{"compound": "Na2SnBr4", "space_group": "Cmmm, No. 65", "method": "r²SCAN+rVV10", "formation enthalpy [eV per atom]": -1.4}
{"compound": "TaNbO4", "space_group": "C2/m, No. 12", "system": "(100) surface", "method": "r2SCAN meta-GGA", "surface energy γ [J/m²]": 1.2}
{"compound": "Li6CuGa2", "space_group": "R-3m, No. 166", "method": "r2SCAN meta-GGA", "magnetic moment [μB/atom]": 0.0}
{"compound": "double perovskite Ba2YSbO6", "method": "AFQMC on the volume (with the RPA's size correction)", "bulk modulus from auxiliary-field quantum Monte Carlo [GPa]": 140, "equilibrium volume V0 from auxiliary-field QMC [Å³/atom]": 14.90, "relative change in cell volume on going from DFT to auxiliary-field QMC [%]": -0.7}
{"compound": "Li2Ta4O11", "space_group": "R-3c, No. 167", "system": "(11-20) surface", "method": "r2SCAN meta-GGA", "surface energy γ [J/m²]": 1.1}
{"compound": "wurtz-stannite Cu2CdSiS4", "method": "r²SCAN+rVV10", "magnetic moment [μB/atom]": 0.0}
{"compound": "Au2I3Cl", "space_group": "P-1, No. 2", "method": "HSE06 hybrid DFT", "calculated smallest valence-to-conduction band separation at the same k-point [eV]": 0.91}
{"compound": "Ga4SnSb2Te", "space_group": "I-42m, No. 121", "method": "HSE06 hybrid DFT", "formation enthalpy [eV per atom]": -0.2}